Simulation summary

crystal  system  theory  remark  B 1s binding energy shift with respect to B bound to 4 H and another B in gaseous B₂H₆ (adsorbate-free surface's work function added) [eV]
clean Al(111) surface  B atom (in B2H5; bonded to 3 H and B, and to Al of the surface) of the adsorbed product of the step B2H6 → H* + B2H5* (B2H6 dissociates at its B-H bond), 0.91 nm⁻² coverage  RPBE ΔSCF on r2SCAN+rVV10 geometries  not checked against measurements; the product may have lower forms  -3.67